Calculated properties

At the r²SCAN with HSE06 band edges level, interstitial Mn in Ga7AlAs8 (F-43m) (an ordered alloy) (remark: a lower state may be missing; such peaks were too low in GaN) shows a PL peak position for radiative hole capture by the +1 charge state of 0.43 eV.